Computed values

When Li on Zr's site in monoclinic ZrO2 [P21/c] (net spin 1 μB at charge -2 and 0 μB at charge -3) is calculated with HSE06 hybrid DFT (remark: one charge is never the lowest (negative U); such barriers missed their lab check, and real ones can be far lower), the electron capture barrier Eb (classical, CCD, initial charge state q = -2) is 1.12 eV. We ran transition-state theory on r²SCAN+rVV10 on the reaction Si-O + H2O → Si-OH + H-O of one molecule with one Si-O bond in porous methylated silica glass (SiCOH) containing two CH3 groups per three Si (modeled by Si27C18O45H54) (local geometry of one site selected for a low transition state: Si–O 1.61 Å, Si–O–Si 133°, 4 O nearest neighbours at the attacked Si, 2 Si at the leaving O) (remark: not checked against measurements; the glass is a bond-switching model; may be several orders of magnitude too high; no tunnelling or back reaction) and found that its common logarithm of the rate constant in s⁻¹ at T = 25 °C, given a molecule neighboring the bond is -10.7 and its log10 of the number of reactions per bond per second at 25 °C when equilibrated with the gas at 1 bar is -11.0. We ran rev-vdW-DF2//r²SCAN+rVV10 on the reaction SnH2* → Sn* + H2(g) (elimination from an adsorbed fragment; the group's H leaves with one of its own H atoms) bridging neighbouring atoms of two dimers in one row (Si and Si) on Si(001)-(2×1), bare except at the reaction site (periodic surface cell, 2.36 nm²) (remark: not checked against measurements; a state with two lone dangling bonds may have a lower, spin-polarized form) and found that its Ea is 1.30 eV and its activation energy of the reverse reaction starting from the adsorbed products is 1.42 eV. When the ligand-exchange pathway from WCl6 + Si2H6 to WHCl5 + SiH3SiH2Cl in the gas phase is calculated with ωB97M-V//ωB97X-D3(BJ) (remark: not checked against measurements; part of the path wasn't followed, so the barrier may be higher), the enthalpy of activation at 298 K (singlet pathway, from separated reactants) is 74.9 kJ mol⁻¹. When the gas-phase dissociative ionization e⁻ + C4F10 → CF3CFCF2CF3⁺ (rearranged) + F + 2 e⁻ (parent molecule: decafluorobutane) is calculated with PBE0-D3(BJ)//ωB97X-D3(BJ), the thermodynamic threshold (T = 0 K) is 14.22 eV. When an In atom (bonded to 5 O and 1 H; to 6 O without the defect; 2.15 Å from the defect) at an O vacancy holding two H (charge 0; as two H on metals; the missing O was bonded to 2 In, 1 Ga and 1 Zn; nearest metals Ga at 1.7 Å, Zn at 2.1 Å, In at 2.5 Å, In at 2.8 Å and Ga at 2.9 Å) in low-density a-InGaZnO4 (ρ = 5.53 g/cm³) is calculated with r2SCAN meta-GGA (remark: not checked against measurements; a learned potential made the glass; with the core hole its sign may differ), the initial-state indium 1s core-electron binding energy minus its mean value in the film without defects is 0.35 eV and the initial-state ΔBE(In 1s) vs. the same atom without the defect is 0.18 eV. When Co incorporated on the Al sublattice in ruthenium aluminide [Pm-3m] is calculated with RPBE + defect scattering theory (remark: not checked against measurements; it's magnetic in only some functionals), the Δρ0/c in the dilute limit is 6.94 μΩ cm per at.%. When H in an interstitial position at the (011) twin GB of C54 TiSi2 (boundary solute density of one atom per 1.13 nm², a, b and c assigned from shortest to longest axis) is calculated with RPBE (remark: not checked against measurements), the lowest segregation energy relative to an interstitial site in bulk TiSi2 (negative = favored) is -0.44 eV. We ran HSE06 hybrid DFT on H interstitial in amorphous In2O3 (remark: a learned potential made the glass; not checked against measurements; in r2SCAN it would probably ionise first at some sites; a larger cell would probably lower r2SCAN's barrier at some sites) and found that its standard deviation of the easiest single hop's barrier height over sites, for H hopping from metal to metal in charge state -1 is 0.46 eV. When epsilon-Au3In ((010)-oriented top face, current lying in the (010) plane and normal to [100], single-crystalline, specularity p = 0, a axis shorter than b) is calculated with r²SCAN + a Boltzmann size-effect model (remark: not checked against measurements; its bulk resistivity comes from a calculation that missed its lab check), the electrical resistivity as a 5 nm thin film at 295 K is 23.1 uOhm cm, the electrical resistivity as a 10 nm thin film at 295 K is 17.9 uOhm cm and the electrical resistivity as a 20 nm thin film at 295 K is 15.1 uOhm cm. We ran PBE0-D3(BJ) on the gas-phase reaction Ti(OMe)3(OtBu) → Ti(OH)(OMe)3 + Me2C=CH2 (remark: not checked against measurements) and found that its ΔH^‡(298 K), single step is 219.9 kJ mol⁻¹ and its entropy of activation at 298 K and 1 bar (one step) is 1 J/(mol K). We ran PBEsol + Boltzmann transport on LiPt [P-6m2] (remark: the same calculation in r2SCAN missed its lab check) and found that its phonon-limited electrical resistivity along a at 295 K is 3.45 uOhm cm, its phonon-limited electrical resistivity along c at 295 K is 11.0 uOhm cm and its phonon-limited electrical resistivity at 295 K, averaged over directions is 4.48 uOhm cm.